LDA run on HfNCl (R-3m), O substituting for Cl, under +1.6% of biaxial strain in the (0001) plane (on the ordered crystal's own axes), 25% O finished: total spin moment m_s of the cell = 1 μB, largest on-site spin moment = 0.414 μB
HSE06 run on In3GaP4 (P1), neutral In vacancy (site 2 of 3), 32-atom cell (remark: doubtful) finished: total spin moment m_s of the cell = 0.000 μB, largest on-site spin moment = 0.000 μB
PBE+D3(BJ) run on WMo₃S₆Se₂ (No. 187), neutral Mo vacancy (V_Mo) (site 2 of 2), 36-atom cell (remark: doubtful: the moment doesn't fit the electron count, so bands are partly filled on this k-mesh) finished: total spin moment m_s of the cell = 0.913 μB, largest on-site spin moment = 0.103 μB
PBE run on Cd₂Zn₃S₃Te₂ (No. 160), In replacing Cd (In_Cd) (next to 1 S and 3 Te), 25% In (remark: doubtful) finished: total spin moment m_s of the cell = 0.389 μB, largest on-site spin moment = 0.059 μB
AM05 run on wurtzite cadmium sulfide (No. 186), P replacing S (P_S), under +0.75% of biaxial strain in the (0001) plane, 1 in 18 (remark: doubtful) finished: total spin moment m_s of the cell = 0.254 μB, largest on-site spin moment = 0.049 μB
PBE+U+D3(BJ) run on MgCdZnO₃ (No. 156), Li replacing Zn (Li_Zn), 1 in 4 (remark: doubtful: the run may have ended in a false, metastable or unconverged electronic or spin state) finished: total spin moment m_s of the cell = 0.003 μB, largest on-site spin moment = 0.000 μB
r²SCAN run on NaAgCl₂ (No. 156), Cd replacing Na (Cd_Na) (site 2 of 3), 16.7% Cd (remark: doubtful: the moment doesn't fit the electron count, so bands are partly filled on this k-mesh) finished: total spin moment m_s of the cell = 0.612 μB, largest on-site spin moment = 0.228 μB
LDA run on Al₄P₃As (No. 160), neutral Al vacancy (V_Al) (site 1 of 4), 32-atom cell (remark: doubtful) finished: total spin moment m_s of the cell = 0.048 μB, largest on-site spin moment = 0.006 μB
rSCAN run on Al₃V₃N₈ (No. 146), Sn replacing Al (Sn_Al), 1 in 6 (remark: doubtful) finished: total spin moment m_s of the cell = 1 μB
r²SCAN run on tin(IV) pyrophosphate (No. 2), As replacing O (As_O) (site 5 of 7), 1 in 28 finished: total spin moment m_s of the cell = 1 μB, largest on-site spin moment = 0.314 μB
PBEsol run on HfZrGe₂O₈ (No. 82), neutral Ge vacancy (V_Ge) (site 1 of 2), 24-atom cell finished: total spin moment m_s of the cell = 4 μB, largest on-site spin moment = 0.633 μB
PW91 run on 4H-ZnS (P63mc), P substituting for S (site 2 of 2), 1 in 16 (remark: doubtful: the moment doesn't fit the electron count, so bands are partly filled on this k-mesh) finished: total spin moment m_s of the cell = 0.556 μB, largest on-site spin moment = 0.104 μB
PBEsol run on Sr₂CrO₄Cl (No. 57), neutral C in an interstitial position (Cᵢ), 32-atom cell finished: total spin moment m_s of the cell = 6 μB, largest on-site spin moment = 1.337 μB
PBE+U run on H4Pb2CuO4Cl2 (P4mm), neutral O vacancy, 26-atom cell (remark: doubtful) finished: total spin moment m_s of the cell = 0.000 μB, largest on-site spin moment = 0.702 μB
PBE run on lithium hexafluorotitanate (No. 136), Bi replacing Ti (Bi_Ti), 1 in 4 finished: total spin moment m_s of the cell = 1 μB, largest on-site spin moment = 0.132 μB
PBEsol run on zinc blende indium nitride, Fe replacing In (Fe_In), 1 in 16 finished: total spin moment m_s of the cell = 4.926 μB, largest on-site spin moment = 3.620 μB
r²SCAN run on CdPtF₆ (No. 148), Au replacing Cd (Au_Cd), 1 in 4 finished: total spin moment m_s of the cell = 1 μB, largest on-site spin moment = 0.540 μB
LAK run on GdLuO₃ (No. 156), Ca replacing Lu (Ca_Lu), 16.7% Ca finished: total spin moment m_s of the cell = 41 μB, largest on-site spin moment = 6.691 μB
WC run on FePtNi₆ (No. 225), Au replacing Pt (Au_Pt), 1 in 4 (remark: doubtful) finished: total spin moment m_s of the cell = 26.84 μB
PBE run on ZrO2 (P42/nmc), neutral Zr vacancy, 24-atom cell finished: total spin moment m_s of the cell = 4 μB, largest on-site spin moment = 0.659 μB
vdW-DF-cx run on InGaSe₂ (No. 164), Fe replacing Ga (Fe_Ga), under -1.2% of biaxial strain in the (0001) plane, 25% Fe (remark: doubtful: the moment doesn't fit the electron count, so bands are partly filled on this k-mesh) finished: total spin moment m_s of the cell = 1.963 μB, largest on-site spin moment = 1.728 μB
LDA run on HgCdS₂ (No. 8), Cu replacing Cd (Cu_Cd) (site 2 of 3), 1 in 9 (remark: doubtful) finished: total spin moment m_s of the cell = 0.299 μB, largest on-site spin moment = 0.097 μB
LDA run on BaAu2O4 (I41/a), neutral Au vacancy, 28-atom cell finished: total spin moment m_s of the cell = 3 μB, largest on-site spin moment = 0.378 μB
PBE run on Cu2ScGaO4 (P-3m1), neutral Ga interstitial, 32-atom cell (remark: doubtful) finished: total spin moment m_s of the cell = 0.117 μB, largest on-site spin moment = 0.023 μB